Computed values

| Crystal | Symmetry | Case | Theory | Remark | (−1/−3) charge transition level above the VBM [eV] | dε(-1/-3)/dP, referenced to the VBM [meV/GPa] | Pressure derivative of the (-1/-3) level depth below the conduction-band minimum [meV/GPa] |
|---|---|---|---|---|---|---|---|
| ZrHfO4 | Pc | strontium–hydrogen complex (Sr_Hf–H_i), alloy with ordered site occupancies, energetically preferred defect structure taken separately for each charge | HSE06 | not checked against measurements | 4.07 | 7 | 4 |